Simulation summary

compound, space group, theory, cohesive energy with spin-orbit coupling [eV/atom]
ZnPtC4N4, "P42/mcm, no. 132", r²SCAN, 5.53